monoclinic ZrO₂ in P2₁/c, Sc on the Zr site (Sc_Zr), charge -1 | DFT (r2SCAN) (remark: such values missed their lab check, which had only other elements) | initial-state ΔBE(Zr 3d) vs. defect-free crystal (single atom at r = 3.3 Å from defect center) -0.24 eV | average change in zirconium 3d binding energy from its perfect-crystal value for 4 atoms 3.4 Å from the defect center (initial-state approximation) -0.22 eV | initial-state ΔBE(Zr 3d) vs. defect-free crystal (single atom at r = 3.5 Å from defect center) -0.18 eV | initial-state ΔBE(Zr 3d) vs. defect-free crystal (single atom at r = 3.6 Å from defect center) -0.22 eV | initial-state ΔBE(Zr 3d) vs. defect-free crystal (single atom at r = 3.9 Å from defect center) -0.25 eV
HfZrO₄ in Pc, Ti on the Hf site (Ti_Hf), polar orthorhombic phase, Hf and Zr in alternate (001) planes, charge 0 | DFT (r2SCAN) (remark: such values missed their lab check, which had only other elements) | average change in zirconium 3d binding energy from its perfect-crystal value for 2 atoms 3.4 Å from the defect center (initial-state approximation) 0.00 eV | average change in zirconium 3d binding energy from its perfect-crystal value for 2 atoms 3.5 Å from the defect center (initial-state approximation) -0.04 eV | initial-state ΔBE(Hf 4f) vs. defect-free crystal (single atom at r = 3.5 Å from defect center) 0.00 eV | initial-state ΔBE(Hf 4f) vs. defect-free crystal (single atom at r = 3.6 Å from defect center) -0.12 eV | initial-state ΔBE(Zr 3d) vs. defect-free crystal (single atom at r = 3.7 Å from defect center) 0.09 eV | initial-state ΔBE(Zr 3d) vs. defect-free crystal (single atom at r = 4.0 Å from defect center) -0.09 eV